Relaxed structures from a DFT study of these cases:
- (ethylcyclopentadienyl)(pyrrolyl)ruthenium adsorbed on a full inhibitor layer of acetylacetone (enol) (bound by Hacac → C5H7O2* + ½ H2; 3.4 per nm²) on bare TiN(100)
- the reaction Ru(EtCp)(NC4H4) → C11H12NRu* + H* (by C-H scission, on the surface's metal atoms; Ru(EtCp)(NC4H4) = (ethylcyclopentadienyl)(pyrrolyl)ruthenium) at a full inhibitor layer of acetylacetone (enol) (bound by Hacac → C5H7O2* + ½ H2; 3.4 per nm²) on bare TiN(100)
- the reaction Ru(EtCp)(NC4H4) → Ru(EtCp)* + NC4H4* (Ru(EtCp)(NC4H4) = (ethylcyclopentadienyl)(pyrrolyl)ruthenium) at a full inhibitor layer of acetylacetone (enol) (bound by Hacac → C5H7O2* + ½ H2; 3.4 per nm²) on bare TiN(100)
- the reaction [C5H7O2]* + Ru(EtCp)(NC4H4) → EtCp* + [C5H7O2]Ru(NC4H4)* (Ru(EtCp)(NC4H4) = (ethylcyclopentadienyl)(pyrrolyl)ruthenium) at a full inhibitor layer of acetylacetone (enol) (bound by Hacac → C5H7O2* + ½ H2; 3.4 per nm²) on bare TiN(100)
- (ethylcyclopentadienyl)(pyrrolyl)ruthenium adsorbed on a full inhibitor layer of acetylacetone (enol) (bound by Hacac → C5H7O2* + ½ H2; 3.4 per nm²), less one molecule per cell, on bare TiN(100)

They can include metastable forms and reference structures, such as a clean host or a free molecule. Learned potentials proposed many of the starting structures, and made any amorphous part.

A slab (C36H48N81O10RuTi80), relaxed in r2SCAN+rVV10 with the first 80 atoms held:
256
Lattice="13.3585 0 0 0 13.3585 0 0 0 30" pbc="T T F"
N 0 0 6
N 6.679 0 6
Ti 4.676 0.668 6
Ti 11.355 0.668 6
N 2.672 1.336 6
N 9.351 1.336 6
Ti 0.668 2.004 6
Ti 7.347 2.004 6
N 5.343 2.672 6
N 12.023 2.672 6
Ti 3.34 3.34 6
Ti 10.019 3.34 6
N 1.336 4.008 6
N 8.015 4.008 6
Ti 6.011 4.676 6
Ti 12.691 4.676 6
N 4.008 5.343 6
N 10.687 5.343 6
Ti 2.004 6.011 6
Ti 8.683 6.011 6
N 0 6.679 6
N 6.679 6.679 6
Ti 4.676 7.347 6
Ti 11.355 7.347 6
N 2.672 8.015 6
N 9.351 8.015 6
Ti 0.668 8.683 6
Ti 7.347 8.683 6
N 5.343 9.351 6
N 12.023 9.351 6
Ti 3.34 10.019 6
Ti 10.019 10.019 6
N 1.336 10.687 6
N 8.015 10.687 6
Ti 6.011 11.355 6
Ti 12.691 11.355 6
N 4.008 12.023 6
N 10.687 12.023 6
Ti 2.004 12.691 6
Ti 8.683 12.691 6
Ti 0 0 8.112
Ti 6.679 0 8.112
N 4.676 0.668 8.112
N 11.355 0.668 8.112
Ti 2.672 1.336 8.112
Ti 9.351 1.336 8.112
N 0.668 2.004 8.112
N 7.347 2.004 8.112
Ti 5.343 2.672 8.112
Ti 12.023 2.672 8.112
N 3.34 3.34 8.112
N 10.019 3.34 8.112
Ti 1.336 4.008 8.112
Ti 8.015 4.008 8.112
N 6.011 4.676 8.112
N 12.691 4.676 8.112
Ti 4.008 5.343 8.112
Ti 10.687 5.343 8.112
N 2.004 6.011 8.112
N 8.683 6.011 8.112
Ti 0 6.679 8.112
Ti 6.679 6.679 8.112
N 4.676 7.347 8.112
N 11.355 7.347 8.112
Ti 2.672 8.015 8.112
Ti 9.351 8.015 8.112
N 0.668 8.683 8.112
N 7.347 8.683 8.112
Ti 5.343 9.351 8.112
Ti 12.023 9.351 8.112
N 3.34 10.019 8.112
N 10.019 10.019 8.112
Ti 1.336 10.687 8.112
Ti 8.015 10.687 8.112
N 6.011 11.355 8.112
N 12.691 11.355 8.112
Ti 4.008 12.023 8.112
Ti 10.687 12.023 8.112
N 2.004 12.691 8.112
N 8.683 12.691 8.112
N 0.001 0.002 10.243
N 6.678 0.005 10.243
Ti 4.64 0.662 10.224
Ti 11.32 0.651 10.226
Ti 0.699 2.005 10.23
Ti 7.376 2.011 10.233
N 5.342 2.674 10.238
N 12.022 2.668 10.235
Ti 3.31 3.334 10.238
Ti 9.99 3.329 10.23
Ti 6.041 4.693 10.223
Ti 12.722 4.68 10.213
N 4.007 5.34 10.247
N 10.687 5.338 10.239
Ti 1.983 6.022 10.229
Ti 8.656 5.998 10.217
Ti 4.673 7.35 10.234
Ti 11.377 7.34 10.22
N 9.359 8.014 10.234
Ti 0.695 8.677 10.225
Ti 7.343 8.657 10.206
N 12.03 9.349 10.236
N 5.34 9.352 10.239
Ti 3.322 10.03 10.228
Ti 10.027 10.047 10.209
N 8.01 10.689 10.236
Ti 5.99 11.361 10.223
Ti 12.696 11.351 10.231
Ti 2.031 12.681 10.231
Ti 8.713 12.707 10.221
N 2.671 1.334 10.27
N 9.351 1.338 10.268
N 1.336 4.011 10.266
N 8.013 4.006 10.262
N 0 6.685 10.255
N 6.672 6.682 10.255
N 2.679 8.015 10.266
N 1.333 10.688 10.264
N 4.01 12.019 10.262
N 10.695 12.021 10.26
Ti 5.338 2.674 12.214
Ti 12.011 2.668 12.208
Ti 10.685 5.347 12.219
Ti 4.006 5.355 12.231
Ti 9.35 8.017 12.209
Ti 5.354 9.346 12.225
Ti 12.02 9.352 12.221
Ti 8.022 10.683 12.211
Ti 13.355 13.346 12.22
Ti 6.679 13.352 12.219
N 4.698 0.675 12.328
N 11.377 0.669 12.333
N 0.648 1.997 12.337
N 7.327 1.996 12.343
N 5.987 4.676 12.315
N 12.663 4.673 12.291
N 2.016 6.005 12.321
N 8.708 6.024 12.328
N 4.681 7.345 12.341
N 11.335 7.351 12.342
N 0.658 8.685 12.296
N 7.362 8.703 12.33
N 3.358 10.011 12.302
N 10.014 9.994 12.339
N 12.689 11.351 12.331
N 1.989 12.694 12.31
N 8.662 12.679 12.326
Ti 2.668 1.33 12.433
Ti 9.355 1.328 12.431
N 3.35 3.354 12.372
N 10.034 3.353 12.36
Ti 1.333 4.002 12.389
Ti 8.022 4.004 12.393
Ti 0.016 6.68 12.377
Ti 6.702 6.678 12.397
Ti 2.683 8.024 12.43
Ti 1.343 10.681 12.426
N 6.039 11.345 12.352
Ti 4.006 12.022 12.415
Ti 10.683 12.021 12.419
O 2.745 1.263 14.425
O 9.461 1.281 14.422
O 0.964 4.119 14.418
O 7.732 4.165 14.388
O 13.268 6.739 14.381
O 6.744 6.838 14.417
O 2.624 8.07 14.385
O 1.332 10.631 14.376
O 4.032 12.037 14.373
O 10.613 11.973 14.384
H 12.004 2.156 14.809
H 5.383 2.357 14.782
H 0.363 1.791 15.095
H 7.045 1.867 15.139
C 13.269 3.891 15.086
C 6.731 3.993 15.156
H 10.867 7.628 15.199
C 12.483 6.257 15.256
C 12.903 2.453 15.371
C 6.267 2.581 15.399
C 6.251 6.406 15.502
C 3.187 1.24 15.616
C 12.414 4.895 15.579
C 2.197 8.06 15.582
C 1.245 10.385 15.617
C 10.427 12.089 15.634
C 4.224 12.308 15.594
C 9.697 1.132 15.659
H 3.109 3.363 15.835
C 6.067 5.044 15.797
H 1.793 6 15.836
H 9.529 3.244 15.919
C 11.585 7.245 15.934
H 5.789 10.894 15.903
H 5.133 8.142 16.04
H 13.237 11.988 15.976
H 11.528 10.327 16.139
C 3.864 0.161 16.203
H 12.191 8.098 16.248
C 1.597 9.162 16.212
H 9.785 10.145 16.231
H 11.622 4.589 16.253
H 3.43 6.454 16.255
C 2.389 6.773 16.331
C 10.078 13.286 16.271
H 12.633 2.313 16.422
H 5.931 2.433 16.427
C 2.941 2.474 16.446
H 4.201 10.364 16.449
C 10.61 10.835 16.443
C 4.877 11.225 16.407
C 9.506 2.347 16.536
C 5.856 7.46 16.496
C 0.737 11.519 16.465
H 1.52 12.282 16.536
H 5.427 4.795 16.636
H 9.061 5.509 16.697
H 6.747 8.044 16.74
H 1.895 2.509 16.762
H 11.044 6.844 16.788
H 8.528 2.305 17.026
H 4.134 0.273 17.246
H 10.259 2.404 17.324
H 3.568 2.5 17.336
H 1.387 9.06 17.27
H 2.102 6.847 17.379
H 5.445 7.043 17.415
H 5.114 11.542 17.421
H 10.099 13.285 17.354
H 10.633 11.023 17.515
H 0.463 11.203 17.471
C 8.74 5.808 17.685
N 8.971 7.093 18.145
H 13.062 6.865 18.165
H 12.275 4.379 18.345
H 7.637 4.04 18.506
C 7.98 5.055 18.622
H 11.218 8.48 18.73
H 12.808 9.261 18.778
C 12.843 7.136 19.201
C 11.858 4.722 19.281
C 12.177 8.507 19.251
C 8.368 7.159 19.388
Ru 9.899 5.651 19.509
C 7.736 5.926 19.722
H 0.454 7.177 19.715
C 12.031 6.04 19.816
H 8.382 8.077 19.956
H 10.763 2.932 20.069
C 11.066 3.96 20.191
H 11.996 8.823 20.28
H 7.182 5.705 20.62
C 11.342 6.081 21.07
C 10.747 4.802 21.302
H 11.279 6.933 21.73
H 10.161 4.52 22.163

A slab (C36H48N81O10RuTi80), relaxed in r2SCAN+rVV10 with the first 80 atoms held:
256
Lattice="13.3585 0 0 0 13.3585 0 0 0 30" pbc="T T F"
N 0 0 6
N 6.679 0 6
Ti 4.676 0.668 6
Ti 11.355 0.668 6
N 2.672 1.336 6
N 9.351 1.336 6
Ti 0.668 2.004 6
Ti 7.347 2.004 6
N 5.343 2.672 6
N 12.023 2.672 6
Ti 3.34 3.34 6
Ti 10.019 3.34 6
N 1.336 4.008 6
N 8.015 4.008 6
Ti 6.011 4.676 6
Ti 12.691 4.676 6
N 4.008 5.343 6
N 10.687 5.343 6
Ti 2.004 6.011 6
Ti 8.683 6.011 6
N 0 6.679 6
N 6.679 6.679 6
Ti 4.676 7.347 6
Ti 11.355 7.347 6
N 2.672 8.015 6
N 9.351 8.015 6
Ti 0.668 8.683 6
Ti 7.347 8.683 6
N 5.343 9.351 6
N 12.023 9.351 6
Ti 3.34 10.019 6
Ti 10.019 10.019 6
N 1.336 10.687 6
N 8.015 10.687 6
Ti 6.011 11.355 6
Ti 12.691 11.355 6
N 4.008 12.023 6
N 10.687 12.023 6
Ti 2.004 12.691 6
Ti 8.683 12.691 6
Ti 0 0 8.112
Ti 6.679 0 8.112
N 4.676 0.668 8.112
N 11.355 0.668 8.112
Ti 2.672 1.336 8.112
Ti 9.351 1.336 8.112
N 0.668 2.004 8.112
N 7.347 2.004 8.112
Ti 5.343 2.672 8.112
Ti 12.023 2.672 8.112
N 3.34 3.34 8.112
N 10.019 3.34 8.112
Ti 1.336 4.008 8.112
Ti 8.015 4.008 8.112
N 6.011 4.676 8.112
N 12.691 4.676 8.112
Ti 4.008 5.343 8.112
Ti 10.687 5.343 8.112
N 2.004 6.011 8.112
N 8.683 6.011 8.112
Ti 0 6.679 8.112
Ti 6.679 6.679 8.112
N 4.676 7.347 8.112
N 11.355 7.347 8.112
Ti 2.672 8.015 8.112
Ti 9.351 8.015 8.112
N 0.668 8.683 8.112
N 7.347 8.683 8.112
Ti 5.343 9.351 8.112
Ti 12.023 9.351 8.112
N 3.34 10.019 8.112
N 10.019 10.019 8.112
Ti 1.336 10.687 8.112
Ti 8.015 10.687 8.112
N 6.011 11.355 8.112
N 12.691 11.355 8.112
Ti 4.008 12.023 8.112
Ti 10.687 12.023 8.112
N 2.004 12.691 8.112
N 8.683 12.691 8.112
N 0.004 0.004 10.237
N 6.68 0 10.243
Ti 4.644 0.659 10.217
Ti 11.32 0.65 10.217
Ti 0.701 2.008 10.225
Ti 7.382 2.003 10.223
N 5.345 2.674 10.236
N 12.025 2.669 10.233
Ti 3.309 3.34 10.222
Ti 9.992 3.328 10.222
Ti 6.043 4.694 10.219
Ti 12.723 4.687 10.213
N 4.005 5.345 10.242
N 10.687 5.339 10.236
Ti 1.981 6.03 10.234
Ti 8.657 5.999 10.213
Ti 11.372 7.345 10.22
Ti 4.662 7.358 10.244
N 9.354 8.014 10.239
Ti 0.696 8.671 10.228
Ti 7.338 8.657 10.228
N 12.027 9.351 10.235
Ti 3.324 10.026 10.239
Ti 10.014 10.049 10.218
N 8.007 10.685 10.246
Ti 5.995 11.352 10.24
Ti 12.697 11.35 10.222
Ti 2.038 12.686 10.223
Ti 8.711 12.693 10.232
N 2.675 1.337 10.261
N 9.354 1.332 10.266
N 1.336 4.015 10.259
N 8.014 4.002 10.254
N 6.667 6.68 10.267
N 13.354 6.686 10.26
N 2.675 8.019 10.283
N 5.337 9.35 10.25
N 1.335 10.689 10.255
N 4.013 12.017 10.267
N 10.695 12.019 10.258
Ti 0.006 0.002 12.21
Ti 6.681 0 12.217
Ti 5.341 2.678 12.2
Ti 12.018 2.675 12.2
Ti 10.683 5.347 12.21
Ti 3.998 5.359 12.218
Ti 9.344 8.016 12.218
Ti 12.021 9.35 12.217
N 4.704 0.679 12.323
N 11.388 0.672 12.319
N 0.653 2.002 12.34
N 7.333 1.984 12.327
N 10.043 3.349 12.341
N 3.356 3.361 12.341
N 5.986 4.652 12.31
N 12.662 4.67 12.304
N 2.012 6.017 12.327
N 8.702 6.013 12.325
N 11.324 7.353 12.343
N 0.644 8.693 12.309
Ti 5.344 9.336 12.25
N 3.35 10.015 12.318
N 10.021 9.998 12.34
Ti 8.018 10.677 12.256
N 12.695 11.357 12.304
N 1.997 12.713 12.292
N 8.675 12.681 12.342
Ti 2.675 1.341 12.412
Ti 9.368 1.313 12.424
Ti 1.338 4.004 12.379
Ti 8.037 3.985 12.374
Ti 6.692 6.659 12.411
Ti 13.355 6.672 12.388
N 4.664 7.345 12.362
N 7.349 8.683 12.365
Ti 1.337 10.702 12.393
N 6.027 11.351 12.356
Ti 4.012 12.035 12.421
Ti 10.707 12.018 12.408
Ti 2.641 8.037 12.477
O 1.318 10.817 14.316
O 9.573 1.247 14.409
O 2.821 1.342 14.381
O 7.919 3.925 14.374
O 1.09 4.141 14.393
O 6.648 6.411 14.39
O 13.171 6.686 14.398
O 10.841 11.971 14.402
O 3.993 12.059 14.416
O 2.407 8.134 14.469
H 8.714 11.695 14.807
H 5.861 1.895 14.992
H 12.393 2.026 14.984
C 8.236 10.773 15.095
H 6.057 11.27 15.076
H 0.767 1.803 15.223
C 0.138 3.854 15.178
H 4.046 6.582 15.17
H 7.566 1.549 15.256
C 7.051 3.644 15.251
C 12.51 6.144 15.334
H 9.901 9.29 15.331
C 6.845 10.569 15.283
C 6.02 5.888 15.362
H 10.668 7.186 15.353
C 8.851 9.52 15.394
C 3.356 1.391 15.536
C 13.272 2.405 15.521
C 10.078 1.259 15.578
C 6.751 2.2 15.558
H 3.58 3.512 15.562
C 1.869 8.239 15.619
C 1.219 10.663 15.568
C 4.017 12.342 15.65
C 10.982 12.271 15.629
H 9.999 3.39 15.716
C 12.619 4.806 15.724
N 6.571 9.275 15.671
C 7.798 8.639 15.753
C 6.272 4.614 15.885
H 1.956 6.111 15.933
C 4.857 6.636 15.905
H 0.085 12.44 15.919
C 11.513 7.03 16.032
H 7.871 7.595 16.004
H 5.098 7.696 15.996
H 4.142 10.255 16.109
H 12.091 10.482 16.051
C 10.711 0.169 16.184
C 3.901 0.283 16.179
H 11.969 8.006 16.217
C 1.364 9.422 16.189
C 3.307 2.712 16.253
C 0.939 11.913 16.35
H 1.786 12.593 16.255
C 9.936 2.527 16.379
H 11.94 4.464 16.492
C 1.836 7.024 16.513
C 11.399 11.162 16.55
H 6.494 2.057 16.609
H 13.046 2.27 16.581
H 2.287 2.924 16.584
C 4.174 11.211 16.626
H 5.627 4.287 16.688
H 4.511 6.216 16.846
H 10.505 10.599 16.82
H 8.954 2.565 16.858
H 11.137 6.604 16.962
H 3.964 2.723 17.121
H 0.893 6.981 17.059
H 5.132 11.292 17.144
H 11.009 0.308 17.217
H 4.146 0.396 17.23
H 10.689 2.588 17.163
H 1.116 9.369 17.243
Ru 7.808 10.225 17.209
H 2.633 7.092 17.257
H 3.385 11.242 17.38
H 0.759 11.718 17.406
H 11.843 11.537 17.47
H 4.899 8.763 17.863
H 9.326 12.403 18.344
C 8.696 11.58 18.643
H 6.65 12.492 18.676
C 7.278 11.623 18.807
C 4.913 8.662 18.947
H 10.139 9.883 18.901
C 9.123 10.245 18.927
H 5.553 7.812 19.191
C 7.969 9.469 19.244
C 6.82 10.321 19.186
H 3.903 8.433 19.293
H 4.754 10.774 19.351
H 7.965 8.422 19.505
C 5.427 9.947 19.586
H 5.414 9.846 20.678

A slab (C36H48N81O10RuTi80), relaxed in r2SCAN+rVV10 with the first 80 atoms held:
256
Lattice="13.3585 0 0 0 13.3585 0 0 0 30" pbc="T T F"
N 0 0 6
N 6.679 0 6
Ti 4.676 0.668 6
Ti 11.355 0.668 6
N 2.672 1.336 6
N 9.351 1.336 6
Ti 0.668 2.004 6
Ti 7.347 2.004 6
N 5.343 2.672 6
N 12.023 2.672 6
Ti 3.34 3.34 6
Ti 10.019 3.34 6
N 1.336 4.008 6
N 8.015 4.008 6
Ti 6.011 4.676 6
Ti 12.691 4.676 6
N 4.008 5.343 6
N 10.687 5.343 6
Ti 2.004 6.011 6
Ti 8.683 6.011 6
N 0 6.679 6
N 6.679 6.679 6
Ti 4.676 7.347 6
Ti 11.355 7.347 6
N 2.672 8.015 6
N 9.351 8.015 6
Ti 0.668 8.683 6
Ti 7.347 8.683 6
N 5.343 9.351 6
N 12.023 9.351 6
Ti 3.34 10.019 6
Ti 10.019 10.019 6
N 1.336 10.687 6
N 8.015 10.687 6
Ti 6.011 11.355 6
Ti 12.691 11.355 6
N 4.008 12.023 6
N 10.687 12.023 6
Ti 2.004 12.691 6
Ti 8.683 12.691 6
Ti 0 0 8.112
Ti 6.679 0 8.112
N 4.676 0.668 8.112
N 11.355 0.668 8.112
Ti 2.672 1.336 8.112
Ti 9.351 1.336 8.112
N 0.668 2.004 8.112
N 7.347 2.004 8.112
Ti 5.343 2.672 8.112
Ti 12.023 2.672 8.112
N 3.34 3.34 8.112
N 10.019 3.34 8.112
Ti 1.336 4.008 8.112
Ti 8.015 4.008 8.112
N 6.011 4.676 8.112
N 12.691 4.676 8.112
Ti 4.008 5.343 8.112
Ti 10.687 5.343 8.112
N 2.004 6.011 8.112
N 8.683 6.011 8.112
Ti 0 6.679 8.112
Ti 6.679 6.679 8.112
N 4.676 7.347 8.112
N 11.355 7.347 8.112
Ti 2.672 8.015 8.112
Ti 9.351 8.015 8.112
N 0.668 8.683 8.112
N 7.347 8.683 8.112
Ti 5.343 9.351 8.112
Ti 12.023 9.351 8.112
N 3.34 10.019 8.112
N 10.019 10.019 8.112
Ti 1.336 10.687 8.112
Ti 8.015 10.687 8.112
N 6.011 11.355 8.112
N 12.691 11.355 8.112
Ti 4.008 12.023 8.112
Ti 10.687 12.023 8.112
N 2.004 12.691 8.112
N 8.683 12.691 8.112
N 6.673 0.001 10.231
Ti 4.634 0.652 10.227
Ti 11.317 0.654 10.213
Ti 0.7 1.995 10.223
Ti 7.378 2.006 10.214
N 5.342 2.672 10.235
N 12.021 2.669 10.234
Ti 3.307 3.333 10.22
Ti 9.982 3.333 10.218
Ti 6.05 4.693 10.218
Ti 12.723 4.686 10.212
N 4.01 5.34 10.234
N 10.686 5.341 10.238
Ti 1.978 6.018 10.213
Ti 8.664 6.035 10.231
Ti 4.682 7.355 10.22
Ti 11.354 7.355 10.226
Ti 0.693 8.678 10.234
Ti 7.375 8.662 10.229
N 5.343 9.351 10.233
N 12.028 9.352 10.238
Ti 3.31 10.044 10.238
Ti 10.004 10.025 10.224
Ti 12.704 11.347 10.248
Ti 5.998 11.35 10.231
Ti 2.025 12.669 10.248
Ti 8.705 12.696 10.212
N 13.357 13.356 10.248
N 2.67 1.327 10.266
N 9.351 1.337 10.271
N 1.333 4.006 10.251
N 8.014 4.016 10.255
N 6.676 6.686 10.266
N 13.354 6.686 10.26
N 2.679 8.015 10.252
N 9.358 8.018 10.258
N 1.33 10.685 10.291
N 8.009 10.688 10.262
N 4.008 12.017 10.275
N 10.695 12.018 10.27
Ti 5.334 2.674 12.201
Ti 12.015 2.668 12.2
Ti 4.008 5.344 12.208
Ti 10.692 5.347 12.21
Ti 5.342 9.347 12.212
Ti 12.019 9.361 12.228
Ti 0.003 13.335 12.228
Ti 6.672 13.345 12.203
N 4.695 0.676 12.336
N 11.371 0.683 12.318
N 0.645 1.991 12.319
N 7.326 1.995 12.312
N 3.354 3.355 12.341
N 10.034 3.358 12.328
N 5.981 4.671 12.309
N 12.661 4.668 12.304
N 2.013 5.992 12.285
N 8.703 6.024 12.342
N 4.685 7.34 12.3
N 11.372 7.342 12.283
N 0.665 8.681 12.316
N 3.357 10.01 12.327
N 10.026 10.016 12.29
Ti 8.042 10.673 12.319
N 6.014 11.358 12.309
N 1.985 12.682 12.344
N 8.66 12.698 12.289
Ti 2.67 1.344 12.419
Ti 1.337 4.003 12.379
Ti 8.015 4.015 12.382
Ti 0.013 6.667 12.403
Ti 6.675 6.682 12.434
Ti 2.688 7.999 12.382
Ti 9.333 8.013 12.445
N 7.352 8.695 12.361
N 12.692 11.353 12.364
Ti 9.333 1.347 12.51
Ti 1.359 10.647 12.524
Ti 3.999 12.037 12.459
Ti 10.667 12.042 12.454
O 1.076 4.085 14.336
O 7.744 4.131 14.334
H 10.574 7.376 14.299
O 2.752 7.871 14.285
H 6.307 10.489 14.337
O 2.758 1.357 14.374
O 9.376 1.397 14.366
O 13.281 6.722 14.42
O 10.543 12.185 14.354
O 6.547 6.762 14.46
O 4.019 12.048 14.471
H 11.312 9.815 14.64
O 1.445 10.494 14.555
H 7.042 13.12 14.615
C 9.844 8.105 14.681
H 5.667 2.138 14.848
H 12.284 2.098 14.893
C 10.438 9.386 15.129
C 6.94 10.905 15.099
H 0.634 1.77 15.2
C 0.133 3.854 15.169
C 6.843 3.895 15.201
H 7.351 1.823 15.251
C 7.216 12.3 15.301
C 3.267 1.416 15.542
C 13.163 2.42 15.469
C 6.504 2.462 15.485
H 10.152 3.605 15.541
C 12.891 6.246 15.529
C 2.457 7.775 15.514
Ru 9.126 11.118 15.486
C 9.912 1.477 15.575
H 3.487 3.535 15.563
C 6.197 6.275 15.577
H 1.959 5.729 15.683
C 4.078 12.396 15.689
C 10.768 12.438 15.678
H 12.887 12.589 15.726
C 12.802 4.869 15.821
C 1.635 10.136 15.763
C 6.183 4.905 15.897
H 3.656 6.056 15.879
C 9.254 7.606 15.899
H 12.308 10.932 15.869
H 8.749 6.647 15.984
C 2.664 6.43 16.135
C 3.84 0.332 16.19
C 10.497 0.426 16.185
C 9.84 2.822 16.238
H 5.304 8.116 16.243
C 2.001 8.862 16.24
C 12.098 11.959 16.153
C 3.193 2.739 16.251
H 12.538 8.225 16.254
C 7.364 10.241 16.281
H 4.322 10.365 16.357
H 6.167 2.311 16.51
H 12.877 2.281 16.512
H 8.824 3.074 16.548
H 7.299 9.189 16.463
C 10.183 9.484 16.53
H 1.443 12.155 16.525
H 2.166 2.955 16.552
C 12.523 7.203 16.618
C 7.725 12.486 16.604
H 12.212 4.597 16.688
C 5.79 7.234 16.66
C 4.472 11.379 16.72
H 5.636 4.617 16.786
C 1.411 11.128 16.876
H 8.059 0.065 17.021
H 11.532 6.977 17.016
N 9.428 8.359 16.957
H 5.519 11.513 16.971
H 3.826 2.758 17.137
H 10.479 2.85 17.12
H 4.103 0.48 17.231
H 10.878 0.605 17.185
H 2.537 6.435 17.217
H 6.697 7.547 17.187
C 7.841 11.212 17.236
H 12.153 12.051 17.238
H 1.94 8.737 17.315
H 10.779 9.979 17.287
H 0.447 10.933 17.34
H 5.142 6.76 17.394
H 13.234 7.102 17.442
H 3.922 11.538 17.644
H 2.149 10.98 17.657
H 8.67 9.966 18.731
C 8.209 10.953 18.66
H 8.952 11.689 18.982
H 6.244 10.268 19.281
H 6.502 11.997 19.524
C 6.983 11.017 19.575
H 7.26 10.828 20.613
